Relaxed structures from a DFT study of interstitial H near the interface of SiO2 on Si(001) (model 2)

They can include metastable forms and reference structures, such as a clean host or a free molecule. Learned potentials proposed many of the starting structures, and made any amorphous part.

A periodic cell (H7O84Si167, net moment 1 μB), relaxed in HSE06:
258
Lattice="12.1738 0 0 0 12.1738 0 0.0833 -0.0539 29.9199" pbc="T T T"
H 12.093 8.154 0.077
Si 9.042 6.937 0.236
Si 7.026 10.74 0.559
Si 4.105 5.248 0.691
O 7.83 7.918 0.699
Si 0.929 0.4 0.844
O 8.593 5.564 0.958
Si 10.049 3.004 1.117
O 3.887 6.796 1.096
Si 11.138 7.742 1.118
H 3.521 1.224 1.175
Si 0.008 4.093 1.244
O 2.041 11.423 1.177
Si 4.909 1.751 1.251
Si 10.908 11.633 1.29
O 2.982 9.094 1.913
Si 7.306 8.839 1.967
Si 6.147 0.044 2.234
Si 1.124 2.333 2.313
Si 8.729 4.584 2.261
Si 4.737 3.754 2.389
Si 3.539 7.648 2.442
Si 9.918 1.143 2.503
Si 12.039 6.061 2.489
Si 10.986 9.643 2.49
Si 2.51 10.557 2.479
Si 5.583 8.004 3.534
Si 6.733 4.267 3.559
Si 9.023 9.184 3.641
Si 4.351 11.491 3.633
Si 7.926 0.655 3.654
Si 2.952 3.001 3.691
Si 1.787 6.67 3.72
Si 10.264 5.453 3.846
Si 0.63 10.213 3.847
Si 11.642 1.809 3.89
Si 6.125 6.124 4.914
Si 3.673 1.16 4.987
Si 7.305 2.471 5.006
Si 4.933 9.713 5.038
Si 8.485 10.99 5.034
Si 2.385 4.831 5.063
Si 9.629 7.346 5.061
Si 0.042 12.1 5.138
Si 10.965 3.648 5.175
Si 1.215 8.421 5.184
Si 4.285 5.474 6.319
Si 1.886 0.559 6.424
Si 5.484 1.822 6.359
Si 9.106 3.026 6.44
Si 7.85 6.7 6.422
Si 11.492 7.881 6.444
Si 3.096 9.087 6.415
Si 6.7 10.357 6.421
Si 10.33 11.535 6.411
Si 0.611 4.266 6.496
Si 4.883 3.652 7.72
Si 6.09 0.008 7.75
Si 9.735 1.184 7.771
Si 1.241 2.393 7.778
Si 8.496 4.867 7.774
Si 12.136 6.084 7.825
Si 3.675 7.266 7.756
Si 7.271 8.528 7.782
Si 10.926 9.723 7.785
Si 2.471 10.914 7.776
Si 7.919 0.573 9.12
Si 11.575 1.775 9.129
Si 3.068 3.026 9.107
Si 6.686 4.242 9.133
Si 1.825 6.711 9.126
Si 5.459 7.91 9.143
Si 9.101 9.12 9.135
Si 0.607 10.329 9.111
Si 4.28 11.561 9.117
Si 10.314 5.458 9.16
Si 2.455 4.864 10.441
Si 3.653 1.189 10.482
Si 7.292 2.38 10.467
Si 10.937 3.601 10.471
Si 6.102 6.092 10.483
Si 9.718 7.315 10.491
Si 1.205 8.535 10.503
Si 4.852 9.752 10.49
Si 8.518 10.94 10.508
Si 12.181 12.124 10.512
Si 5.478 1.768 11.84
Si 9.106 2.975 11.828
Si 0.622 4.238 11.764
Si 4.275 5.474 11.813
Si 6.674 10.359 11.844
Si 1.85 0.544 11.868
Si 7.911 6.735 11.859
Si 11.526 7.944 11.854
Si 3.021 9.18 11.857
Si 10.355 11.51 11.886
Si 1.251 2.424 13.119
Si 4.919 3.631 13.141
Si 8.486 4.84 13.115
Si 12.153 6.062 13.084
Si 3.679 7.334 13.122
Si 9.722 1.158 13.224
Si 7.325 8.593 13.222
Si 10.957 9.722 13.339
Si 6.021 12.124 13.256
Si 2.422 10.928 13.353
Si 10.356 5.325 14.396
Si 1.804 6.724 14.365
Si 11.63 1.783 14.471
Si 3.106 2.985 14.451
Si 6.712 4.28 14.531
Si 5.49 7.945 14.513
Si 7.845 0.588 14.573
Si 9.045 9.325 14.701
Si 4.269 11.475 14.749
Si 0.593 10.325 14.774
Si 2.462 4.892 15.608
Si 11.001 3.578 15.816
Si 5.978 6.093 15.803
O 9.181 8.141 15.83
Si 3.67 1.257 15.948
Si 7.386 2.477 15.85
Si 12.16 0.121 16.022
Si 1.258 8.356 15.973
Si 4.894 9.558 16.124
Si 8.45 11.107 16.145
Si 9.845 6.684 16.162
Si 0.684 4.375 16.987
H 8.909 5.933 17.046
Si 3.995 5.966 17.01
Si 10.105 0.311 17.234
Si 5.559 1.986 17.183
Si 9.339 2.617 17.179
Si 11.839 7.164 17.25
Si 3.244 8.233 17.284
Si 1.827 0.821 17.352
Si 6.775 9.981 17.532
O 0.36 5.787 17.791
O 5.315 3.352 18.029
H 2.218 11.823 18.174
O 6.002 0.86 18.257
Si 1.519 2.882 18.534
O 9.126 3.361 18.649
O 11.472 7.996 18.585
Si 4.25 4.374 18.687
O 2.997 8.514 18.889
Si 6.01 11.614 19.014
O 2.934 3.504 19.076
O 10.066 10.135 19.055
Si 7.355 8.418 19.335
O 8.907 7.866 19.366
Si 10.525 11.65 19.368
O 6.314 7.164 19.504
Si 10.336 8.623 19.515
O 4.526 11.377 19.625
O 0.507 2.873 19.798
O 12.084 11.747 19.848
O 4.901 4.969 20.037
Si 8.921 3.183 20.248
O 7.046 11.692 20.259
O 7.928 1.946 20.517
Si 2.954 8.322 20.497
O 9.638 -0.022 20.627
Si 5.418 6.38 20.624
H 7.18 9.236 20.555
O 2.337 0.031 20.821
O 10.34 2.852 20.935
Si 8.132 0.426 21.021
O 8.27 4.469 20.99
O 4.108 7.277 20.974
O 1.467 7.896 20.967
O 10.998 8.673 20.979
Si 3.659 11.27 20.979
Si 11.919 2.74 21.204
O 3.247 9.734 21.204
Si 0.76 12.117 21.187
Si 12.214 7.913 21.733
O 0.189 1.314 21.815
O 11.717 6.383 21.823
O 6.333 5.982 21.908
O 4.554 11.705 22.24
O 0.126 3.864 22.278
Si 7.351 4.775 22.302
O 0.63 10.969 22.286
H 7.964 0.297 22.47
O 6.583 3.412 22.746
Si 12.005 5.287 22.957
O 0.125 8.632 23.191
O 8.245 5.207 23.587
Si 12.223 10.207 23.567
O 4.979 1.564 23.749
O 1.141 5.774 23.742
Si 4.609 0.001 23.777
O 10.713 10.741 23.812
O 10.806 5.287 24.02
Si 6.111 2.644 24.092
O 3.161 11.916 24.446
Si 9.419 4.787 24.628
O 5.725 11.389 24.624
O 7.33 1.87 24.839
O 9.549 3.177 24.764
O 8.21 10.622 24.799
O 0.975 10.505 24.864
O 3.221 5.22 25.042
O 5.592 6.352 24.967
O 6.32 8.872 24.975
Si 9.726 11.092 25.043
O 5.467 3.743 25.071
O 9.65 0.534 25.234
Si 1.637 5.4 25.215
Si 6.727 10.383 25.366
Si 8.829 1.913 25.459
Si 4.732 5.093 25.506
Si 2.386 10.985 25.504
O 0.963 3.979 25.644
Si 6.032 7.594 25.898
O 3.299 9.714 25.908
O 9.185 5.466 26.083
O 1.261 6.619 26.216
O 10.312 10.19 26.246
O 2.898 2.45 26.572
O 7.356 7.232 26.748
Si 1.37 2.911 26.798
O 0.439 1.562 26.861
O 4.836 7.902 26.937
O 2.133 11.764 26.892
O 8.763 2.208 27.043
O 6.656 10.542 26.994
O 4.734 5.144 27.121
H 3.611 2.63 27.19
Si 8.262 6.016 27.294
Si 3.719 8.994 27.302
O 12.012 8.505 27.519
Si 1.081 7.43 27.606
Si 11.124 9.877 27.594
Si 0.895 0.23 27.698
O 7.296 4.799 27.777
O 2.416 8.291 27.943
O 12.004 11.207 27.879
O 5.417 2.905 28.106
O 1.157 3.694 28.178
Si 5.762 4.495 28.166
O 5.483 0.28 28.299
O 4.417 10.036 28.339
Si 5.824 10.858 28.376
O 9.285 0.152 28.538
O 9.125 6.58 28.548
Si 8.864 1.713 28.561
O 0.909 6.28 28.751
O 10.002 9.789 28.782
Si 5.847 1.661 29.066
O 1.269 0.727 29.195
O 7.44 1.801 29.31
Si 1.299 4.794 29.327
O 9.85 2.65 29.43
O 5.472 5.115 29.618
Si 9.392 11.089 29.613
O 2.859 4.74 29.806

A periodic cell (H7O84Si167, charge -1), relaxed in HSE06:
258
Lattice="12.1738 0 0 0 12.1738 0 0.0833 -0.0539 29.9199" pbc="T T T"
H 12.085 8.149 0.077
Si 9.038 6.932 0.238
Si 7.023 10.736 0.562
Si 4.099 5.243 0.694
O 7.825 7.912 0.698
Si 0.926 0.397 0.847
O 8.589 5.556 0.955
Si 10.045 3 1.122
O 3.878 6.791 1.097
Si 11.134 7.738 1.122
H 3.518 1.222 1.168
Si 0.004 4.091 1.25
O 2.037 11.419 1.178
Si 4.906 1.747 1.253
Si 10.905 11.63 1.292
O 2.978 9.091 1.912
Si 7.302 8.834 1.969
Si 6.142 0.04 2.237
Si 1.121 2.329 2.317
Si 8.725 4.582 2.265
Si 4.734 3.75 2.392
Si 3.534 7.645 2.445
Si 9.914 1.139 2.506
Si 12.036 6.059 2.495
Si 10.982 9.64 2.494
Si 2.505 10.553 2.483
Si 5.578 8.001 3.537
Si 6.73 4.265 3.563
Si 9.018 9.182 3.644
Si 4.346 11.488 3.638
Si 7.922 0.653 3.657
Si 2.949 2.998 3.696
Si 1.784 6.669 3.725
Si 10.258 5.451 3.85
Si 11.638 1.806 3.894
Si 0.626 10.21 3.85
Si 6.12 6.122 4.919
Si 3.669 1.158 4.993
Si 7.3 2.468 5.01
Si 4.929 9.711 5.043
Si 8.479 10.988 5.038
Si 2.381 4.83 5.068
Si 9.623 7.344 5.066
Si 0.037 12.097 5.144
Si 10.96 3.646 5.179
Si 1.21 8.419 5.19
Si 4.281 5.473 6.325
Si 1.882 0.557 6.431
Si 5.48 1.821 6.366
Si 9.101 3.024 6.446
Si 7.845 6.699 6.428
Si 11.486 7.88 6.449
Si 3.092 9.085 6.421
Si 6.695 10.355 6.426
Si 10.324 11.533 6.416
Si 0.606 4.264 6.501
Si 4.88 3.651 7.727
Si 6.086 0.006 7.758
Si 9.728 1.181 7.779
Si 1.235 2.391 7.783
Si 8.491 4.866 7.78
Si 12.131 6.083 7.83
Si 3.671 7.265 7.763
Si 7.266 8.528 7.789
Si 10.92 9.722 7.791
Si 2.469 10.913 7.784
Si 7.913 0.571 9.131
Si 11.567 1.776 9.135
Si 3.062 3.026 9.112
Si 6.682 4.243 9.142
Si 1.82 6.711 9.131
Si 9.096 9.119 9.142
Si 0.602 10.327 9.116
Si 4.278 11.56 9.127
Si 10.308 5.459 9.166
Si 5.456 7.908 9.152
Si 2.451 4.864 10.445
Si 3.654 1.192 10.489
Si 7.286 2.38 10.477
Si 10.925 3.602 10.48
Si 6.098 6.091 10.495
Si 9.71 7.314 10.498
Si 1.204 8.537 10.509
Si 4.853 9.751 10.502
Si 8.51 10.935 10.521
Si 12.177 12.124 10.515
Si 9.094 2.986 11.843
Si 0.614 4.24 11.765
Si 4.267 5.471 11.82
Si 1.846 0.544 11.869
Si 5.471 1.779 11.854
Si 7.909 6.733 11.873
Si 11.522 7.945 11.856
Si 3.022 9.172 11.866
Si 6.675 10.344 11.866
Si 10.351 11.514 11.892
Si 1.247 2.425 13.117
Si 8.447 4.836 13.142
Si 12.142 6.062 13.088
Si 3.695 7.335 13.135
Si 9.713 1.163 13.229
Si 4.935 3.646 13.161
Si 7.296 8.569 13.256
Si 10.953 9.725 13.342
Si 6.017 12.124 13.256
Si 2.425 10.93 13.35
Si 3.101 2.992 14.44
Si 10.336 5.332 14.394
Si 1.806 6.715 14.351
Si 11.624 1.793 14.471
Si 7.831 0.609 14.579
Si 6.657 4.396 14.589
Si 5.502 7.832 14.565
Si 9.042 9.32 14.706
Si 0.599 10.325 14.772
Si 4.272 11.467 14.752
Si 2.49 4.902 15.61
Si 7.369 2.528 15.817
Si 11.001 3.594 15.815
Si 3.676 1.262 15.935
O 9.247 8.172 15.859
Si 12.163 0.128 16.015
Si 1.304 8.361 15.96
Si 6.281 6.212 16.052
Si 4.911 9.531 16.093
Si 8.442 11.114 16.135
Si 9.888 6.7 16.173
Si 4.102 5.955 16.925
Si 0.696 4.394 16.969
H 9.031 5.938 17.115
Si 10.098 0.323 17.215
Si 5.569 1.995 17.172
Si 9.322 2.63 17.157
Si 11.886 7.184 17.23
Si 1.833 0.837 17.341
Si 3.29 8.195 17.264
Si 6.777 9.964 17.514
O 0.383 5.8 17.788
O 5.308 3.32 18.07
O 6.029 0.841 18.213
H 2.214 11.84 18.169
Si 1.525 2.905 18.516
O 9.115 3.357 18.642
O 11.511 8.02 18.568
Si 4.253 4.403 18.653
O 3.012 8.481 18.873
O 10.071 10.139 19.042
Si 6.016 11.606 18.985
O 2.925 3.546 19.065
O 8.935 7.854 19.331
Si 7.384 8.42 19.309
Si 10.524 11.658 19.346
O 6.33 7.19 19.542
Si 10.354 8.624 19.484
O 4.527 11.4 19.611
O 0.512 2.881 19.788
O 12.081 11.751 19.839
O 4.899 4.99 20.02
Si 8.918 3.184 20.236
O 7.04 11.697 20.245
O 7.927 1.95 20.527
Si 2.961 8.316 20.477
H 7.255 9.253 20.526
O 9.638 -0.019 20.611
Si 5.418 6.388 20.623
O 2.335 0.039 20.818
O 10.34 2.863 20.927
Si 8.131 0.422 21.004
O 8.268 4.468 20.99
O 4.112 7.286 20.993
O 1.474 7.892 20.962
O 11.004 8.673 20.96
Si 3.657 11.274 20.955
Si 11.919 2.748 21.186
O 3.239 9.74 21.172
Si 0.757 12.126 21.173
Si 12.217 7.916 21.714
O 0.185 1.322 21.805
O 11.716 6.387 21.823
O 6.319 5.97 21.918
O 4.545 11.695 22.233
O 0.124 3.866 22.273
Si 7.345 4.77 22.296
O 0.627 10.984 22.282
H 7.966 0.28 22.453
O 6.585 3.403 22.748
Si 12.001 5.286 22.949
O 0.125 8.637 23.175
O 8.238 5.2 23.588
Si 12.222 10.21 23.552
O 4.979 1.554 23.748
O 1.134 5.77 23.745
Si 4.605 -0.009 23.765
O 10.711 10.739 23.811
O 10.802 5.283 24.017
Si 6.109 2.636 24.089
O 3.161 11.913 24.446
Si 9.414 4.783 24.622
O 5.72 11.379 24.617
O 7.325 1.866 24.846
O 9.546 3.173 24.766
O 8.208 10.617 24.8
O 0.972 10.501 24.857
O 3.216 5.216 25.045
O 5.59 6.345 24.969
O 6.32 8.865 24.976
Si 9.724 11.088 25.039
O 5.458 3.733 25.068
O 9.647 0.529 25.237
Si 1.632 5.395 25.214
Si 6.723 10.379 25.362
Si 8.826 1.91 25.46
Si 4.729 5.086 25.504
Si 2.381 10.98 25.497
O 0.963 3.972 25.648
Si 6.03 7.588 25.898
O 3.294 9.709 25.904
O 9.181 5.462 26.081
O 1.257 6.612 26.22
O 10.309 10.185 26.245
O 2.893 2.439 26.593
Si 1.365 2.907 26.805
O 7.352 7.227 26.751
O 0.436 1.557 26.863
O 4.832 7.898 26.936
O 2.127 11.756 26.888
O 8.764 2.204 27.045
O 6.651 10.54 26.991
O 4.731 5.137 27.12
H 3.61 2.644 27.198
Si 8.26 6.01 27.293
Si 3.716 8.991 27.299
O 12.008 8.502 27.52
Si 1.077 7.426 27.607
Si 11.119 9.873 27.593
Si 0.893 0.224 27.698
O 7.293 4.794 27.777
O 2.412 8.289 27.942
O 12 11.203 27.878
O 5.413 2.901 28.109
O 1.142 3.693 28.181
Si 5.759 4.491 28.167
O 5.482 0.277 28.298
O 4.413 10.034 28.335
Si 5.823 10.855 28.375
O 9.281 0.15 28.54
O 9.122 6.575 28.548
Si 8.862 1.711 28.563
O 0.907 6.278 28.754
O 9.996 9.787 28.78
Si 5.844 1.658 29.069
O 1.268 0.721 29.195
O 7.437 1.8 29.309
Si 1.293 4.791 29.333
O 9.847 2.648 29.432
O 5.466 5.114 29.618
Si 9.389 11.085 29.616
O 2.857 4.734 29.802

A periodic cell (H7O84Si167, charge -1), relaxed in HSE06:
258
Lattice="12.1738 0 0 0 12.1738 0 0.0833 -0.0539 29.9199" pbc="T T T"
H 12.102 8.168 0.066
Si 9.055 6.94 0.217
Si 7.045 10.748 0.557
Si 4.116 5.251 0.685
O 7.844 7.925 0.679
Si 0.942 0.413 0.845
O 8.605 5.569 0.942
Si 10.06 3.011 1.109
O 3.895 6.8 1.083
Si 11.149 7.749 1.106
H 3.537 1.228 1.157
Si 4.924 1.755 1.242
Si 0.02 4.098 1.241
O 2.053 11.431 1.165
Si 10.922 11.644 1.287
O 2.993 9.102 1.897
Si 7.322 8.842 1.954
Si 6.161 0.05 2.229
Si 1.137 2.341 2.314
Si 8.741 4.593 2.251
Si 4.75 3.758 2.381
Si 3.55 7.657 2.429
Si 9.929 1.152 2.499
Si 12.052 6.071 2.479
Si 10.998 9.65 2.481
Si 2.521 10.564 2.469
Si 6.746 4.276 3.548
Si 5.596 8.012 3.519
Si 7.937 0.665 3.65
Si 9.036 9.192 3.631
Si 4.362 11.498 3.625
Si 2.966 3.008 3.688
Si 1.8 6.68 3.71
Si 10.276 5.463 3.834
Si 0.642 10.222 3.838
Si 11.653 1.818 3.888
Si 6.137 6.134 4.9
Si 3.685 1.166 4.982
Si 7.314 2.482 5
Si 4.947 9.72 5.028
Si 8.498 10.998 5.026
Si 2.396 4.842 5.054
Si 9.643 7.355 5.052
Si 0.054 12.107 5.135
Si 10.976 3.66 5.167
Si 1.228 8.43 5.176
Si 4.297 5.487 6.305
Si 1.9 0.565 6.421
Si 5.493 1.835 6.355
Si 9.116 3.039 6.432
Si 7.862 6.708 6.409
Si 11.505 7.891 6.436
Si 3.11 9.096 6.406
Si 6.713 10.366 6.412
Si 10.34 11.544 6.408
Si 0.622 4.276 6.489
Si 6.104 0.018 7.742
Si 4.888 3.671 7.71
Si 3.684 7.274 7.745
Si 9.745 1.2 7.765
Si 1.254 2.402 7.77
Si 8.505 4.879 7.767
Si 12.146 6.093 7.818
Si 7.286 8.534 7.769
Si 10.941 9.732 7.78
Si 2.489 10.92 7.775
Si 7.93 0.588 9.114
Si 11.588 1.786 9.12
Si 3.073 3.053 9.102
Si 6.691 4.257 9.122
Si 1.834 6.724 9.117
Si 5.472 7.917 9.126
Si 9.114 9.122 9.124
Si 0.622 10.336 9.109
Si 4.301 11.572 9.115
Si 10.322 5.468 9.155
Si 2.44 4.883 10.447
Si 3.674 1.217 10.464
Si 7.296 2.398 10.459
Si 10.953 3.611 10.465
Si 6.1 6.103 10.475
Si 9.731 7.322 10.49
Si 1.219 8.541 10.502
Si 4.88 9.754 10.481
Si 8.54 10.948 10.489
Si 12.2 12.138 10.502
Si 1.87 0.591 11.841
Si 5.486 1.791 11.843
Si 9.124 2.968 11.808
Si 0.602 4.284 11.791
Si 4.264 5.499 11.805
Si 7.915 6.729 11.847
Si 3.043 9.201 11.84
Si 6.712 10.356 11.832
Si 11.542 7.938 11.86
Si 10.381 11.487 11.871
Si 1.251 2.461 13.109
Si 4.891 3.656 13.14
Si 8.507 4.828 13.092
Si 3.631 7.344 13.123
Si 9.727 1.133 13.185
Si 12.127 6.09 13.161
Si 7.366 8.591 13.221
Si 6.04 12.122 13.233
Si 11.016 9.72 13.341
Si 2.433 10.974 13.297
Si 11.609 1.804 14.423
Si 1.752 6.86 14.433
Si 5.476 7.977 14.448
Si 3.07 3.068 14.476
Si 6.723 4.254 14.488
Si 10.265 5.434 14.484
Si 7.886 0.494 14.555
Si 9.166 9.131 14.719
Si 0.685 10.306 14.747
Si 4.266 11.513 14.704
Si 2.498 5.03 15.631
Si 6.244 6.194 15.734
Si 7.406 2.415 15.795
Si 10.952 3.575 15.781
Si 12.196 0.122 15.926
Si 3.673 1.299 15.918
Si 9.302 7.074 15.909
Si 1.008 8.364 16.09
Si 4.825 9.577 16.068
Si 8.503 10.961 16.117
O 7.728 6.657 16.356
Si 0.604 4.488 16.914
Si 4.155 6.092 16.96
Si 5.57 2.025 17.146
Si 10.154 0.213 17.152
Si 9.337 2.49 17.159
Si 3.136 8.277 17.206
Si 1.804 0.91 17.294
Si 6.698 10.028 17.47
O 12.112 5.84 17.591
Si 10.582 6.385 17.759
O 5.346 3.431 17.928
H 9.753 5.217 18.139
H 2.193 11.963 18.186
O 6.013 0.972 18.3
Si 1.501 3.005 18.446
Si 4.281 4.451 18.596
O 9.008 3.065 18.681
O 3.027 8.543 18.848
O 2.945 3.596 18.942
O 10.479 9.976 18.865
O 10.654 7.354 19.044
Si 6.01 11.678 18.954
Si 10.68 11.541 19.248
O 6.34 7.142 19.497
Si 7.01 8.642 19.453
O 4.546 11.45 19.614
O 0.566 2.963 19.773
Si 10.143 8.678 19.755
O 12.188 11.808 19.818
O 4.9 4.959 20.004
O 8.549 8.591 20.002
O 7.102 11.642 20.154
Si 8.92 3.048 20.293
Si 2.972 8.348 20.445
H 6.231 9.36 20.484
O 9.701 11.92 20.49
Si 5.41 6.368 20.594
O 8.054 1.79 20.794
O 2.402 0.079 20.867
O 10.397 2.88 20.905
O 4.102 7.276 20.943
O 1.473 7.947 20.926
Si 8.241 0.205 21.01
O 8.23 4.365 20.951
Si 3.705 11.289 20.971
O 11.036 8.834 21.09
Si 0.817 0.002 21.18
Si 11.974 2.803 21.167
O 3.277 9.755 21.167
Si 0.08 7.995 21.747
O 0.252 1.385 21.79
O 11.722 6.476 21.849
O 6.329 5.957 21.88
O 0.151 3.94 22.241
O 4.614 11.677 22.247
Si 7.337 4.74 22.261
O 0.649 11.05 22.301
H 8.109 12.034 22.426
O 6.544 3.408 22.742
Si 12.013 5.345 22.943
O 0.242 8.688 23.215
O 8.255 5.176 23.534
Si 0.087 10.26 23.569
Si 4.64 -0.012 23.776
O 4.983 1.556 23.764
O 1.144 5.811 23.751
O 10.733 10.745 23.81
O 10.808 5.305 24.004
Si 6.111 2.64 24.092
O 3.191 11.909 24.444
Si 9.421 4.787 24.592
O 5.753 11.395 24.645
O 9.57 3.179 24.75
O 7.346 1.876 24.825
O 8.235 10.606 24.811
O 0.977 10.576 24.891
O 3.231 5.22 25.031
O 5.603 6.348 24.965
O 6.329 8.872 24.974
Si 9.748 11.093 25.039
O 5.478 3.735 25.085
O 9.661 0.536 25.225
Si 1.649 5.412 25.211
Si 8.845 1.919 25.444
Si 6.75 10.377 25.373
Si 4.74 5.09 25.503
Si 2.405 11.01 25.517
O 0.97 3.99 25.635
Si 6.037 7.593 25.895
O 3.294 9.72 25.92
O 9.168 5.47 26.047
O 1.289 6.622 26.229
O 10.34 10.202 26.247
O 2.911 2.477 26.561
Si 1.379 2.924 26.789
O 7.357 7.237 26.751
O 0.456 1.57 26.855
O 4.837 7.903 26.929
O 2.176 11.795 26.907
O 8.781 2.214 27.03
O 6.681 10.53 27.002
O 4.737 5.147 27.119
H 3.62 2.632 27.19
Si 8.267 6.014 27.276
Si 3.729 8.998 27.308
O 12.033 8.511 27.518
Si 1.099 7.434 27.614
Si 11.151 9.887 27.593
Si 0.921 0.245 27.699
O 7.302 4.798 27.764
O 12.041 11.212 27.877
O 2.432 8.296 27.961
O 5.424 2.906 28.099
O 1.16 3.706 28.169
Si 5.769 4.496 28.158
O 5.503 0.28 28.289
O 4.437 10.037 28.341
Si 5.846 10.858 28.379
O 9.303 0.161 28.527
Si 8.88 1.722 28.548
O 9.138 6.574 28.528
O 0.919 6.285 28.758
O 10.027 9.801 28.778
Si 5.861 1.663 29.057
O 1.28 0.751 29.197
O 7.455 1.809 29.294
Si 1.31 4.796 29.326
O 9.863 2.659 29.419
O 5.484 5.118 29.611
Si 9.411 11.1 29.608
O 2.873 4.74 29.794
